First-principles data

Calculations on the Ir2MnTe6 (010) surface [C2/m] (5.9 Å slab) with r2SCAN yield a mean nearest-neighbour (NN) spacing of 2.574 Å, a geometric slab thickness excluding atomic radii of 4.198 Å and a separation of the closest pair of atoms of 2.492 Å.
Calculations on the Ti2CuAl4 (11-20) surface [R3m] (4.2 Å slab) with r2SCAN (remark: doubtful: the cells may differ in a second way, such as a distortion that only some of them made, so their differences needn't come from the stated change) yield a mean nearest-neighbour (NN) spacing of 2.573 Å, a geometric slab thickness excluding atomic radii of 2.890 Å and a separation of the closest pair of atoms of 2.406 Å.
With r2SCAN, we obtain for the MgPdGa (100) surface [I4mm] (4.9 Å slab) a mean nearest-neighbour (NN) spacing of 2.679 Å, a geometric slab thickness excluding atomic radii of 3.470 Å and a separation of the closest pair of atoms of 2.571 Å.
With HSE06, we obtain for the (110) surface of SrBiF5 [C2/c] (8.4 Å film) a mean nearest-neighbour (NN) spacing of 2.273 Å, a geometric slab thickness excluding atomic radii of 7.117 Å and a separation of the closest pair of atoms of 2.106 Å.
With PBEsol, we obtain for the PtPdTeSe3 (010) surface [Pc] (12.0 Å slab) a mean nearest-neighbour (NN) spacing of 2.454 Å, a geometric slab thickness excluding atomic radii of 10.91 Å and a separation of the closest pair of atoms of 2.385 Å.
Calculations on the (101) surface of Co5Ga4Al [P4/mmm] (11.1 Å film) with r2SCAN (remark: doubtful) yield a mean nearest-neighbour (NN) spacing of 2.436 Å, a geometric slab thickness excluding atomic radii of 10.61 Å and a separation of the closest pair of atoms of 2.379 Å.
Calculations on the (010) surface of RbCo3O6 [C2/m] (16.8 Å film) with PBEsol yield a mean nearest-neighbour (NN) spacing of 1.937 Å, a geometric slab thickness excluding atomic radii of 15.27 Å and a separation of the closest pair of atoms of 1.728 Å.
Calculations on the PdAuAl4 (101) surface [P4/mmm] (6.9 Å slab) with r2SCAN yield a mean nearest-neighbour (NN) spacing of 2.507 Å, a geometric slab thickness excluding atomic radii of 4.665 Å and a separation of the closest pair of atoms of 2.484 Å.
With r2SCAN, we obtain for the RhPt2Cu8 (001) surface [C2/m] (11.1 Å slab) a mean nearest-neighbour (NN) spacing of 2.513 Å, a geometric slab thickness excluding atomic radii of 10.23 Å and a separation of the closest pair of atoms of 2.452 Å.
Calculations on the Pt (10-11) surface [P63/mmc] (8.6 Å slab) with r2SCAN yield a mean nearest-neighbour (NN) spacing of 2.682 Å, a geometric slab thickness excluding atomic radii of 7.155 Å and a separation of the closest pair of atoms of 2.652 Å.
With HSE06, we obtain for the MgZn4S3Te2 (11-20) surface [R3m] (4.0 Å slab) a mean nearest-neighbour (NN) spacing of 2.370 Å, a geometric slab thickness excluding atomic radii of 3.059 Å and a separation of the closest pair of atoms of 2.249 Å.
With PBEsol, we obtain for a (101) film of Hf5AlPb2 (about 7 Å thick, with tin in place of the outermost lead) a mean nearest-neighbour (NN) spacing of 2.860 Å, a vertical distance between the top and bottom atoms of 6.277 Å and a distance from a substituent to the closest unsubstituted atom of the slab of 2.918 Å.
With r2SCAN, we obtain for the TiTa2Se4 (110) surface [C2/m] (13.1 Å slab) a mean nearest-neighbour (NN) spacing of 2.552 Å, a geometric slab thickness excluding atomic radii of 12.66 Å and a separation of the closest pair of atoms of 2.471 Å.
Calculations on a (110) film of Cs2TcBr6 (~11 Å thick, indexed on the ordered crystal's axes, outermost Br replaced by Cl) with PBEsol yield a mean nearest-neighbour (NN) spacing of 2.699 Å, a vertical distance between the top and bottom atoms of 10.46 Å and a distance from a substituent to the closest unsubstituted atom of the slab of 2.331 Å.
With r2SCAN, we obtain for the (100) surface of MnAu2Ag [I-4m2] (4.0 Å film) a mean nearest-neighbour (NN) spacing of 2.758 Å, a geometric slab thickness excluding atomic radii of 2.489 Å and a separation of the closest pair of atoms of 2.738 Å.
With r2SCAN, we obtain for the Hf2CSn (11-20) surface [R3m] (6.6 Å slab) a mean nearest-neighbour (NN) spacing of 2.357 Å, a geometric slab thickness excluding atomic radii of 4.950 Å and a separation of the closest pair of atoms of 2.105 Å.
With r2SCAN, we obtain for the Ti2Si (10-10) surface [P63/mmc] (3.8 Å slab) a mean nearest-neighbour (NN) spacing of 2.562 Å, a geometric slab thickness excluding atomic radii of 2.660 Å and a separation of the closest pair of atoms of 2.519 Å.
Calculations on the In2GaTe3 (100) surface [C2/m] (12.8 Å slab) with r2SCAN yield a mean nearest-neighbour (NN) spacing of 2.905 Å, a geometric slab thickness excluding atomic radii of 11.50 Å and a separation of the closest pair of atoms of 2.667 Å.
With PBEsol, we obtain for the BiTeS (001) surface [C2/m] (11.3 Å slab) a mean nearest-neighbour (NN) spacing of 2.601 Å, a geometric slab thickness excluding atomic radii of 8.347 Å and a separation of the closest pair of atoms of 2.524 Å.
Calculations on the (0001) surface of Ir [R-3m] (13.3 Å film) with r2SCAN yield a mean nearest-neighbour (NN) spacing of 2.680 Å, a geometric slab thickness excluding atomic radii of 10.96 Å and a separation of the closest pair of atoms of 2.670 Å.
With r2SCAN, we obtain for the Mg8La (110) surface [I4/mmm] (6.8 Å slab) a mean nearest-neighbour (NN) spacing of 3.183 Å, a geometric slab thickness excluding atomic radii of 4.723 Å and a separation of the closest pair of atoms of 3.084 Å.
Calculations on the NiBiTe (11-20) surface [P3m1] (12.0 Å slab) with r2SCAN yield a mean nearest-neighbour (NN) spacing of 2.524 Å, a geometric slab thickness excluding atomic radii of 10.44 Å and a separation of the closest pair of atoms of 2.423 Å.
Calculations on the InAl2NP2 (100) surface [I-4m2] (7.5 Å slab) with HSE06 yield a mean nearest-neighbour (NN) spacing of 2.143 Å, a geometric slab thickness excluding atomic radii of 6.329 Å and a separation of the closest pair of atoms of 1.858 Å.
Calculations on the (001) surface of WCr2 [I4/mmm] (13.2 Å film) with PBEsol yield a mean nearest-neighbour (NN) spacing of 2.512 Å, a geometric slab thickness excluding atomic radii of 11.67 Å and a separation of the closest pair of atoms of 2.492 Å.